DFT results

- hydroxylated (0001) surface of α-Al₂O₃ at a bridging OH coverage of 15.3 nm⁻², band of the O-H stretch of weakly hydrogen-bonded OH bonded to two Al (3 modes per cell) at the reacting site after the step O-H* + HfCl4 → O-HfCl3* + HCl, cell area 1.4 nm²: r2SCAN+rVV10 (remark: such values missed their lab check in r2SCAN+rVV10; the product may have lower forms) harmonic wave number of the lowest-energy mode in the band 3708 cm-1, max. harmonic freq. in the band 3738 cm-1, ω_harm for an E-field along the surface normal 3727 cm-1, ω_harm (E ∥ surface) 3721 cm-1
- h-boron nitride, point defect Nb_B, each chemical potential set to the energy per atom of the pure element: HSE06 hybrid DFT (remark: a hybrid suits this metal reservoir poorly; not checked against measurements) defect formation energy with E_F halfway between the VBM and CBM 5.76 eV, most stable charge state with the Fermi level at midgap 1 e, formation energy E_f of the defect with charge +2 for a Fermi level at the top of the valence band 1.58 eV, formation energy E_f of the defect with charge +1 for a Fermi level at the top of the valence band 3.00 eV, formation energy E_f of the defect with charge 0 for a Fermi level at the top of the valence band 5.80 eV, formation energy E_f of the defect with charge -1 for a Fermi level at the top of the valence band 10.27 eV
- α-quartz SiO2 [P3221], Pb on Si's site: r2SCAN meta-GGA nearest-neighbour distance d_NN of Pb (neighbour: O), charge +1 1.96 angstrom, magnitude of the Pb displacement from its lattice site for defect charge +1 0.69 angstrom, nearest-neighbour distance d_NN of Pb (neighbour: O), charge 0 2.00 angstrom, magnitude of the Pb displacement from its lattice site for defect charge 0 0.15 angstrom, nearest-neighbour distance d_NN of Pb (neighbour: O), charge -1 2.14 angstrom, magnitude of the Pb displacement from its lattice site for defect charge -1 0.25 angstrom
- a-InGaZnO (In:Ga:Zn = 5:1:6) with one O atom replaced by N, O site coordinated by two Zn (1.97, 2.33 Å) and two In (2.05, 2.12 Å) in the pristine host: HISS (remark: a learned potential made the glass; not checked against measurements, and a related check on crystals missed; a single hole may be bound too weakly; one site in one model) (+1/0) level's depth below the conduction band minimum 1.22 eV, (0/-1) level's depth below the conduction band minimum 0.96 eV, (+1/0) level relative to the valence band maximum 1.81 eV, (0/-1) level relative to the valence band maximum 2.07 eV